Simulation summary

GaBN2 (P-6m2) by PET-MAD-S 1.6+D3(BJ) (machine-learned potential) => minimum optical phonon frequency ω_min at the Γ point (imaginary modes negative) -222.5 1/cm
WCu2Al (P4/mmm) by PET-OMat-S (machine-learned potential) => minimum optical phonon frequency ω_min at the Γ point (imaginary modes negative) 132.7 1/cm
Ca2SeF2 (P-3m1) by LDA => minimum optical phonon frequency ω_min at the Γ point (imaginary modes negative) 157.9 1/cm, mean electronic dielectric constant ε∞ 3.834, orientationally averaged refractive index in the long-wavelength limit 1.958, Δn (ne − no) -0.134
Mn3CoNi4 (I4/mmm) by SevenNet-0 (machine-learned potential) (remark: doubtful: it relaxed to a cell whose proportions differ from the given one's by over 8%) => minimum optical phonon frequency ω_min at the Γ point (imaginary modes negative) 116.4 1/cm
TiSi3C4 (Amm2) by PBEsol => minimum optical phonon frequency ω_min at the Γ point (imaginary modes negative) 184.6 1/cm
CuCo4Ni3 (C2/m) by SevenNet-l3i5 (machine-learned potential) => minimum optical phonon frequency ω_min at the Γ point (imaginary modes negative) 102.0 1/cm
TaNi7 (P-6m2) by PBEsol => minimum optical phonon frequency ω_min at the Γ point (imaginary modes negative) 109.9 1/cm
Ag5Cu2 (I4/mmm) by PBEsol => minimum optical phonon frequency ω_min at the Γ point (imaginary modes negative) 58.86 1/cm
Mg2LaTaO6 (R-3) by PBEsol => minimum optical phonon frequency ω_min at the Γ point (imaginary modes negative) 75.32 1/cm
Be3Zn3Se5Te (P3m1) by SevenNet-0 (machine-learned potential) => minimum optical phonon frequency ω_min at the Γ point (imaginary modes negative) 29.64 1/cm
Rb2LiAgBr2Cl2 (Pmm2) by PBEsol => minimum optical phonon frequency ω_min at the Γ point (imaginary modes negative) 31.48 1/cm, strong-absorption onset (α = 10 μm⁻¹) 4.197 eV, reflectivity R(λ = 589 nm) 9.603 %, RI at 589 nm 1.898, 589 nm extinction coefficient 0.000, RI at 193 nm 2.334
RhAgPtAl5 (P3m1) by MACE-MPA-0 (machine-learned potential) => minimum optical phonon frequency ω_min at the Γ point (imaginary modes negative) 27.90 1/cm